{"formula": "Cd4SnSe5", "sg": "C2/m", "case": "neutral Cd vacancy (site 1 of 2), 30-atom cell, from the pure elements", "xc": "DFT-PBEsol", "formation energy [eV]": 1.22}
{"formula": "orthorhombic AuAg14Bi", "sg": "Amm2", "case": "neutral Ag-site vacancy (site 5 of 7), 32-atom cell, μ_i = μ_i(pure element)", "xc": "DFT-PBEsol", "formation energy [eV]": 1.05}
{"formula": "hexagonal Ni2Cu3Al3", "sg": "P-62m", "case": "neutral C at an interstitial site, 24-atom cell, μ_i = μ_i(pure element)", "xc": "DFT-PBEsol", "formation energy [eV]": 2.18}
{"formula": "trigonal LaIrSbO6", "sg": "P312", "case": "neutral O-site vacancy, 27-atom cell, μ_i = μ_i(pure element)", "xc": "DFT-PBEsol", "formation energy [eV]": 3.33}
{"formula": "hexagonal HfTe", "sg": "P-6m2", "case": "neutral Hf self-interstitial, 36-site supercell, μ_Te at the Te-rich limit", "xc": "SOGGA11", "remark": "doubtful: it includes the strain energy of another functional's geometry", "formation energy [eV]": 7.95}
{"formula": "monoclinic PbCd3S4", "sg": "Pm", "case": "neutral Cd-site vacancy (site 1 of 3), 32-atom cell, μ_i = μ_i(pure element)", "xc": "DFT (LDA)", "remark": "doubtful: it includes the strain energy of another functional's geometry", "formation energy [eV]": 3.11}
{"formula": "Zn8SeTe7", "sg": "Cm", "case": "neutral Te vacancy (site 2 of 5), 32-atom cell, from the pure elements", "xc": "DFT-HSE06", "remark": "doubtful: it includes the strain energy of another functional's geometry", "formation energy [eV]": 3.26}
{"formula": "BaIrP", "sg": "P213", "case": "neutral Xe interstitial, 48-atom cell, from the pure elements", "xc": "DFT-HSE06", "remark": "doubtful: it includes the strain energy of another functional's geometry", "formation energy [eV]": 7.59}
{"formula": "trigonal Zr6TiBi2", "sg": "P31m", "case": "neutral Zr-on-Bi antisite defect, 27-atom cell, μ_i = μ_i(pure element)", "xc": "DFT (LDA)", "remark": "doubtful: it includes the strain energy of another functional's geometry", "formation energy [eV]": 2.40}
{"formula": "Zr7Te", "sg": "Fm-3m", "case": "neutral H interstitial, 32-atom cell, Zr-rich", "xc": "PET-OMat-S (machine-learned potential)", "formation energy [eV]": -0.48}
{"formula": "trigonal LuAuAl", "sg": "P31m", "case": "neutral Lu-site vacancy, 27-atom cell, μ_i = μ_i(pure element)", "xc": "PET-OMat-S (machine-learned potential)", "formation energy [eV]": 2.83}
{"formula": "monoclinic Ga4NP2As", "sg": "Pm", "case": "neutral P-site vacancy (site 1 of 2), 32-atom cell, μ_i = μ_i(pure element)", "xc": "DFT-HSE06", "formation energy [eV]": 2.98}
{"formula": "SrRh6Ge3Si", "sg": "P-6m2", "case": "neutral Rh vacancy (5-fold site), 33-atom cell, from the pure elements", "xc": "DFT-HSE06", "remark": "doubtful: it includes the strain energy of another functional's geometry", "formation energy [eV]": 2.52}
{"formula": "rhombohedral ordered Cd0.375Zn0.625Te", "sg": "R3m", "case": "neutral Te-site vacancy (site 2 of 8), 48-atom cell, μ_i = μ_i(pure element)", "xc": "PET-OMat-S+D3(BJ) (machine-learned potential)", "formation energy [eV]": 2.70}
{"formula": "rhombohedral CsHSe", "sg": "R3m", "case": "neutral H-site vacancy, 36-atom cell, μ_i = μ_i(pure element)", "xc": "r²SCAN+D3(BJ)", "remark": "doubtful: it includes the strain energy of another functional's geometry", "formation energy [eV]": 1.26}
{"formula": "YbHg", "sg": "Pm-3m", "case": "neutral Hg interstitial, 32-atom cell, Yb-rich", "xc": "r²SCAN+D4", "remark": "doubtful: it includes the strain energy of another functional's geometry", "formation energy [eV]": 3.36}
{"formula": "monoclinic Ti3Ta2Nb2Ru7", "sg": "Pm", "case": "neutral Ru-site vacancy (site 3 of 7), 28-atom cell, μ_i = μ_i(pure element)", "xc": "BEEF-vdW", "remark": "doubtful: it includes the strain energy of another functional's geometry", "formation energy [eV]": 2.23}
{"formula": "tetragonal ordered Zr0.5Ti0.5SiSe", "sg": "P4mm", "case": "neutral Se self-interstitial, 48-atom cell, μ_i = μ_i(pure element)", "xc": "DFT-r2SCAN", "remark": "doubtful", "formation energy [eV]": 5.16}
{"formula": "Sc3Ni4P4", "sg": "C2/m", "case": "neutral P vacancy (6-fold site), 33-atom cell, from the pure elements", "xc": "DFT (LDA)", "remark": "doubtful: it includes the strain energy of another functional's geometry", "formation energy [eV]": 4.02}
{"formula": "tetragonal ordered IrGa0.75Al0.25", "sg": "P4/mmm", "case": "neutral Al-on-Ga antisite defect (site 1 of 2), 32-atom cell, μ_i = μ_i(pure element)", "xc": "PET-MAD-S 1.6 (machine-learned potential)", "formation energy [eV]": -1.17}
{"formula": "tetragonal Sc2Rh5P2", "sg": "P4/mmm", "case": "neutral Sc self-interstitial, 36-atom cell, μ_i = μ_i(pure element)", "xc": "DFT-HSE06", "remark": "doubtful: it includes the strain energy of another functional's geometry", "formation energy [eV]": 3.72}
{"formula": "monoclinic Ba2YZrO6", "sg": "C2/m", "case": "neutral O-site vacancy (5-fold site), 30-atom cell, μ_i = μ_i(pure element)", "xc": "DFT-HSE06", "remark": "doubtful: it includes the strain energy of another functional's geometry", "formation energy [eV]": -1.72}
{"formula": "Hf6Al2N", "sg": "Fm-3m", "case": "neutral H interstitial, 36-atom cell, from the pure elements", "xc": "DFT-PBEsol", "formation energy [eV]": -0.52}
{"formula": "hexagonal Ba3Sr2Sb3", "sg": "P63/mcm", "case": "neutral Sb-site vacancy, 32-atom cell, μ_i = μ_i(pure element)", "xc": "DFT-PBEsol", "formation energy [eV]": 3.29}
{"formula": "trigonal HgZn2STe2", "sg": "P3m1", "case": "neutral Te-site vacancy (next to 3 Hg and 1 Zn), 24-atom cell, μ_i = μ_i(pure element)", "xc": "DFT-r2SCAN", "formation energy [eV]": 0.97}
{"formula": "tetragonal MnFeNi14", "sg": "P4/mmm", "case": "neutral Ni-site vacancy (site 5 of 5), 32-atom cell, μ_i = μ_i(pure element)", "xc": "DFT-r2SCAN", "remark": "doubtful: it includes the strain energy of another functional's geometry", "formation energy [eV]": 1.59}
{"formula": "orthorhombic Ga6NP5", "sg": "C222", "case": "neutral P self-interstitial, 24-atom cell, μ_i = μ_i(pure element)", "xc": "DFT-r2SCAN", "formation energy [eV]": 2.58}
{"formula": "orthorhombic CaScAsO", "sg": "Pmma", "case": "neutral As-on-Sc antisite defect, 32-atom cell, μ_i = μ_i(pure element)", "xc": "DFT-PBEsol", "formation energy [eV]": 4.73}
{"formula": "trigonal TaMoS3Se", "sg": "P3m1", "case": "neutral Mo-site vacancy (next to 3 S and 3 Se), 36-atom cell, μ_i = μ_i(pure element)", "xc": "rev-vdW-DF2", "remark": "doubtful: it includes the strain energy of another functional's geometry", "formation energy [eV]": 5.52}
{"formula": "SnGe5", "sg": "Pmm2", "case": "neutral Ge vacancy (site 7 of 7), 24-atom cell, Sn-rich", "xc": "vdW-DF3-opt1", "remark": "doubtful: it includes the strain energy of another functional's geometry", "formation energy [eV]": 1.95}
{"formula": "Sb6SSe3Te5", "sg": "P1", "case": "neutral Te interstitial, 30-atom cell, from the pure elements", "xc": "r²SCAN+D3(BJ)", "formation energy [eV]": 1.49}
{"formula": "tetragonal ordered SrZn2In0.5Al1.5", "sg": "P-4m2", "case": "neutral Sr self-interstitial, 30-atom cell, μ_i = μ_i(pure element)", "xc": "r²SCAN+D3(BJ)-ATM", "remark": "doubtful", "formation energy [eV]": 3.38}